Computed values

formula, case, theory, remark, result
amorphous-phase Al3O3N, "reaction Al-O + H2 → Al-H + H-O of one molecule with one Al-O bond, one typical site, r(Al–O) = 1.79 Å, CN of attacked Al = 2 O + 2 N, CN of leaving O = 3 Al, θ(Al–O–Al) = 119°, 139° from the reacting bond", transition-state theory on r2SCAN+rVV10, "not checked against measurements; a learned potential made the glass; other bonds change too; includes the molecule's move from another atom, where it may react more easily; rough, as the saddle's unstable mode wasn't resolved; the attacked bond doesn't fully break; no tunnelling or back reaction", "log10 of the pre-exponential factor in s⁻¹ at 25 °C, including the zero-point contribution 13.2; log10 of the pre-exponential factor in s⁻¹ at 400 °C, including the zero-point contribution 13.1; log10 of the pre-exponential factor in s⁻¹ at 900 °C, including the zero-point contribution 13.0"
amorphous-phase GeSe, "reaction Ge-Ge + CH3OH → Ge-OCH3 + H-Ge of one molecule with one Ge-Ge bond, typical single bond, r = 2.6 Å, attacked Ge (3 Se, 1 Ge), leaving Ge (2 Se, 1 Ge, at 94° and 103° to the bond)", transition-state theory on r2SCAN+rVV10, not checked against measurements; a learned potential made the glass; the attacked bond doesn't fully break; no tunnelling or back reaction, "log10 of the pre-exponential factor in s⁻¹ at 900 °C, including the zero-point contribution 12.7"
amorphous-phase GeSe2, "reaction Ge-Se + H2 → Ge-H + H-Se of one molecule with one Ge-Se bond, site selected as typical, Ge–Se distance 2.36 Å, first shell of 4 Se for the attacked Ge and 2 Ge for the leaving Se, Ge–Se–Ge = 102°", transition-state theory on r2SCAN+rVV10, not checked against measurements; a learned potential made the glass; no tunnelling or back reaction, "log10 of the pre-exponential factor in s⁻¹ at 900 °C, including the zero-point contribution 12.1"
amorphous-phase As2Se3, "reaction As-Se + H2 → As-H + H-Se of one molecule with one As-Se bond, at one 2.46 Å bond picked as typical, with the attacked As bonded to 3 Se, and the leaving Se to 1 Se and 1 As at an angle of 108° to the bond", transition-state theory on r2SCAN+rVV10, not checked against measurements; a learned potential made the glass; other bonds change too; no tunnelling or back reaction, "log10 of the pre-exponential factor in s⁻¹ at 25 °C, including the zero-point contribution 13.1; decadic logarithm of the rate coefficient in s⁻¹ for a molecule in the site neighbouring the bond at 400 °C 2.9; log₁₀ of the pseudo-first-order rate constant per bond in s⁻¹, in equilibrium with gas at 1 bar and 400 °C -7.2; log10 of the pre-exponential factor in s⁻¹ at 400 °C, including the zero-point contribution 12.7; decadic logarithm of the rate coefficient in s⁻¹ for a molecule in the site neighbouring the bond at 900 °C 6.9; log₁₀ of the pseudo-first-order rate constant per bond in s⁻¹, in equilibrium with gas at 1 bar and 900 °C -1.1"
amorphous-phase WO3, "reaction W-O + H2 → W-H + H-O of one molecule with one W-O bond, at one 1.7 Å bond picked for a low product, with the attacked W bonded to 4 O, and the leaving O to 1 W", transition-state theory on r2SCAN+rVV10, "not checked against measurements; a learned potential made the glass; its cells are open ones, with large voids; reducing the cations instead may be far more favourable; the attacked bond doesn't fully break; no tunnelling or back reaction", "log10 of the pre-exponential factor in s⁻¹ at 25 °C, including the zero-point contribution 11.6; log10 of the pre-exponential factor in s⁻¹ at 400 °C, including the zero-point contribution 11.4; log10 of the pre-exponential factor in s⁻¹ at 900 °C, including the zero-point contribution 11.2"
organosilicate glass (SiCOH) with 25% of its bridges as Si-CH2-Si (Si32C16O48H32 model), "reaction Si-O + H2S → Si-SH + H-O of one molecule with one Si-O bond, a single 1.64 Å bond, picked for its low TS energy, between the attacked Si (bound to 3 O, 1 C) and the leaving O (bound to 2 Si, bond angle 135°)", transition-state theory on r2SCAN+rVV10, "not checked against measurements; the glass is a bond-switching model; rough, as the saddle's unstable mode wasn't resolved; no tunnelling or back reaction", "log10 of the pre-exponential factor in s⁻¹ at 25 °C, including the zero-point contribution 11.1; decadic logarithm of the rate coefficient in s⁻¹ for a molecule in the site neighbouring the bond at 400 °C -0.7; log₁₀ of the pseudo-first-order rate constant per bond in s⁻¹, in equilibrium with gas at 1 bar and 400 °C -6.9; log10 of the pre-exponential factor in s⁻¹ at 400 °C, including the zero-point contribution 11.2; decadic logarithm of the rate coefficient in s⁻¹ for a molecule in the site neighbouring the bond at 900 °C 4.4; log₁₀ of the pseudo-first-order rate constant per bond in s⁻¹, in equilibrium with gas at 1 bar and 900 °C -1.8"
amorphous GeO2, "reaction Ge-O + CH3OH → Ge-OCH3 + H-O of one molecule with one Ge-O bond, at one 1.75 Å bond picked for a low transition state, with the attacked Ge bonded to 4 O, and the leaving O to 2 Ge at an angle of 113° to the bond", transition-state theory on r2SCAN+rVV10, not checked against measurements; a learned potential made the glass; the attacked bond doesn't fully break; no tunnelling or back reaction, "log10 of the pre-exponential factor in s⁻¹ at 25 °C, including the zero-point contribution 15.0; decadic logarithm of the rate coefficient in s⁻¹ for a molecule in the site neighbouring the bond at 400 °C 9.8; log₁₀ of the pseudo-first-order rate constant per bond in s⁻¹, in equilibrium with gas at 1 bar and 400 °C 6.9; log10 of the pre-exponential factor in s⁻¹ at 400 °C, including the zero-point contribution 13.9; decadic logarithm of the rate coefficient in s⁻¹ for a molecule in the site neighbouring the bond at 900 °C 11.2; log₁₀ of the pseudo-first-order rate constant per bond in s⁻¹, in equilibrium with gas at 1 bar and 900 °C 6.3"
hydrogenated amorphous silicon-carbon alloy (a-SiC:H) with 42 at.% H (model composition Si40C44H60), "reaction Si-Si + CH3OH → Si-OCH3 + H-Si of one molecule with one Si-Si bond, scission of a representative 2.47 Å Si–Si bond, attacked end attached to 3 C and 1 Si, leaving end to 3 C and 1 Si at 101°, 110° and 119° relative to the scissile bond", transition-state theory on r2SCAN+rVV10, not checked against measurements; the glass is a bond-switching model; no tunnelling or back reaction, "log10 of the pre-exponential factor in s⁻¹ at 25 °C, including the zero-point contribution 14.3; decadic logarithm of the rate coefficient in s⁻¹ for a molecule in the site neighbouring the bond at 400 °C 7.4; log₁₀ of the pseudo-first-order rate constant per bond in s⁻¹, in equilibrium with gas at 1 bar and 400 °C -18.0; log10 of the pre-exponential factor in s⁻¹ at 400 °C, including the zero-point contribution 13.4; decadic logarithm of the rate coefficient in s⁻¹ for a molecule in the site neighbouring the bond at 900 °C 9.7; log₁₀ of the pseudo-first-order rate constant per bond in s⁻¹, in equilibrium with gas at 1 bar and 900 °C -8.9"
amorphous Y2Si2O7, "reaction Si-O + NH3 → Si-NH2 + H-O of one molecule with one Si-O bond, at one 1.64 Å bond picked as typical, with the attacked Si bonded to 4 O, and the leaving O to 2 Si and 1 Y at angles of 101° and 121° to the bond", transition-state theory on r2SCAN+rVV10, "not checked against measurements; a learned potential made the glass; other bonds change too; the highest of 2 saddles; rough, as the saddle's unstable mode wasn't resolved; no tunnelling or back reaction", "log10 of the pre-exponential factor in s⁻¹ at 25 °C, including the zero-point contribution 13.3; log10 of the pre-exponential factor in s⁻¹ at 400 °C, including the zero-point contribution 13.1; log10 of the pre-exponential factor in s⁻¹ at 900 °C, including the zero-point contribution 13.1"
"SiOₓ glass (x = 1.75, simulated as Si40O70)", "reaction Si-Si + HBr → Si-Br + H-Si of one molecule with one Si-Si bond, scission of a representative 2.38 Å Si–Si bond, attacked end attached to 3 O and 1 Si, leaving end to 3 O and 1 Si at 107°, 108° and 118° relative to the scissile bond", transition-state theory on r2SCAN+rVV10, not checked against measurements; the glass is a bond-switching model; other bonds change too; no tunnelling or back reaction, "log10 of the pre-exponential factor in s⁻¹ at 900 °C, including the zero-point contribution 12.6"
borophosphosilicate glass with three B and two P to 14 Si (modelled as Si28B6P4O75), "reaction B-O + CH3OH → B-OCH3 + H-O of one molecule with one B-O bond, at one 1.36 Å bond picked as typical, with the attacked B bonded to 3 O, and the leaving O to 1 B and 1 Si at an angle of 139° to the bond", transition-state theory on r2SCAN+rVV10, "not checked against measurements; the glass is a bond-switching model; other bonds change too; includes the molecule's move from another atom, where it may react more easily; no tunnelling or back reaction", "log10 of the pre-exponential factor in s⁻¹ at 25 °C, including the zero-point contribution 14.9; decadic logarithm of the rate coefficient in s⁻¹ for a molecule in the site neighbouring the bond at 400 °C 0.9; log10 of the pre-exponential factor in s⁻¹ at 400 °C, including the zero-point contribution 13.6; decadic logarithm of the rate coefficient in s⁻¹ for a molecule in the site neighbouring the bond at 900 °C 5.9; log10 of the pre-exponential factor in s⁻¹ at 900 °C, including the zero-point contribution 13.3"
carbon-doped oxide (SiCOH) with one CH3 for every three Si (amorphous Si30C10O55H30 model), "reaction Si-O + HBr → Si-Br + H-O of one molecule with one Si-O bond, a single 1.65 Å bond, picked for its low TS energy, between the attacked Si (bound to 3 O, 1 C) and the leaving O (bound to 2 Si, bond angle 122°)", transition-state theory on r2SCAN+rVV10, "not checked against measurements; the glass is a bond-switching model; rough, as the saddle's unstable mode wasn't resolved; no tunnelling or back reaction", "log10 of the pre-exponential factor in s⁻¹ at 900 °C, including the zero-point contribution 11.4"
organosilicate glass (SiCOH) with CH3/Si = 1 (Si22C22O33H66 model), "reaction Si-CH3 + HBr → Si-Br + CH4 of one molecule with one Si-CH3 bond, d(Si–C) = 1.84 Å for a single typical bond, Si–O = 1.62, 1.63, 1.63 Å and Si–C = 1.84 Å at the attacked Si, leaving C bound to 3 H and 1 Si at 111°, 111°, 111° to the bond", transition-state theory on r2SCAN+rVV10, not checked against measurements; the glass is a bond-switching model; no tunnelling or back reaction, "log10 of the pre-exponential factor in s⁻¹ at 25 °C, including the zero-point contribution 12.2; decadic logarithm of the rate coefficient in s⁻¹ for a molecule in the site neighbouring the bond at 400 °C 0.1; log₁₀ of the pseudo-first-order rate constant per bond in s⁻¹, in equilibrium with gas at 1 bar and 400 °C -6.4; log10 of the pre-exponential factor in s⁻¹ at 400 °C, including the zero-point contribution 12.4; decadic logarithm of the rate coefficient in s⁻¹ for a molecule in the site neighbouring the bond at 900 °C 5.4; log₁₀ of the pseudo-first-order rate constant per bond in s⁻¹, in equilibrium with gas at 1 bar and 900 °C -1.2"
FSG dielectric (SiOF) with [F] = 7 at.% (Si36F8O68), "reaction Si-O + H2S → Si-SH + H-O of one molecule with one Si-O bond, one bond selected for low ETS, r = 1.63 Å, CN(attacked Si) = 4 O, CN(leaving O) = 2 Si, θ(Si–O–Si) = 132°", transition-state theory on r2SCAN+rVV10, "not checked against measurements; the glass is a bond-switching model; the highest of 2 saddles; rough, as the saddle's unstable mode wasn't resolved; no tunnelling or back reaction", "log10 of the pre-exponential factor in s⁻¹ at 900 °C, including the zero-point contribution 10.7"
amorphous-phase La2Hf2O7, "reaction Hf-O + H2 → Hf-H + H-O of one molecule with one Hf-O bond, at one 2.15 Å bond picked for a low transition state and for a low product, with the attacked Hf bonded to 6 O, and the leaving O to 2 Hf and 2 La at angles of 90°, 123° and 126° to the bond", transition-state theory on r2SCAN+rVV10, not checked against measurements; a learned potential made the glass; other bonds change too; no tunnelling or back reaction, "log10 of the pre-exponential factor in s⁻¹ at 25 °C, including the zero-point contribution 13.8; log10 of the pre-exponential factor in s⁻¹ at 400 °C, including the zero-point contribution 13.3; log10 of the pre-exponential factor in s⁻¹ at 900 °C, including the zero-point contribution 13.1"
amorphous-phase CaMgSi2O6, "reaction Si-O + NH3 → Si-NH2 + H-O of one molecule with one Si-O bond, at one 1.62 Å bond picked for a low transition state, with the attacked Si bonded to 4 O, and the leaving O to 1 Si, 2 Mg and 1 Ca at angles of 77°, 96° and 147° to the bond", transition-state theory on r2SCAN+rVV10, "not checked against measurements; a learned potential made the glass; other bonds change too; the highest of 3 saddles; includes the molecule's move from another atom, where it may react more easily; rough, as the saddle's unstable mode wasn't resolved; the attacked bond doesn't fully break; no tunnelling or back reaction", "log10 of the pre-exponential factor in s⁻¹ at 25 °C, including the zero-point contribution 14.3; log10 of the pre-exponential factor in s⁻¹ at 400 °C, including the zero-point contribution 13.5; log10 of the pre-exponential factor in s⁻¹ at 900 °C, including the zero-point contribution 13.4"
"SiO2 (amorphous, Si:OH = 6:1, model formula Si36O75H6)", "reaction Si-OH + H2S → Si-SH + H2O of one molecule with one Si-OH bond, single reaction site chosen for low E_product, 1.62 Å bond, first shell of attacked Si: 4 O, of leaving O: 1 H and 1 Si, θ(Si–O–H) = 118°", transition-state theory on r2SCAN+rVV10, not checked against measurements; the glass is a bond-switching model; no tunnelling or back reaction, "log10 of the pre-exponential factor in s⁻¹ at 25 °C, including the zero-point contribution 11.7; decadic logarithm of the rate coefficient in s⁻¹ for a molecule in the site neighbouring the bond at 400 °C -4.5; log₁₀ of the pseudo-first-order rate constant per bond in s⁻¹, in equilibrium with gas at 1 bar and 400 °C -6.7; log10 of the pre-exponential factor in s⁻¹ at 400 °C, including the zero-point contribution 11.3; decadic logarithm of the rate coefficient in s⁻¹ for a molecule in the site neighbouring the bond at 900 °C 2.1; log₁₀ of the pseudo-first-order rate constant per bond in s⁻¹, in equilibrium with gas at 1 bar and 900 °C -1.8"